Crystal; System; Functional; Remark; Fermi level, counted upwards from the conduction band minimum, at which the ion takes two electrons and parts into a neutral O vacancy and a distant ion (charge +1) [eV]
Cl on O's site in amorphous InGaZnO4 (cooled at 3 K/ps); at an O site originally bonded to Ga at 1.85 Å, Zn at 1.96 Å, In at 2.16 Å, In at 2.38 Å; DD-PBE0; "a learned potential made the glass; not checked against measurements; one site in one model"; -0.06
substitutional Cl on the O site in amorphous Ga-Zn-O (Ga:Zn = 1:5); mean value over the sites; HSE06 (relaxed in HSE06); "a learned potential made the glass; not checked against measurements"; 0.15
substitutional F on the O site in amorphous Ga-Zn-O (Ga:Zn = 1:1); O site, d(Ga–O) = 1.85, 1.86, 1.87 Å in the defect-free cell; DD-PBE0; "a learned potential made the glass; not checked against measurements; one site in one model"; -0.83
chlorine incorporated in place of oxygen in an amorphous oxide of In, Ga and Zn in the atomic ratio 1:4:1; where the host O had bonds of 1.82 Å to Ga, 1.96 Å to Zn and 2.08 Å to In; HSE; "a learned potential made the glass; not checked against measurements; one site in one model"; 0.18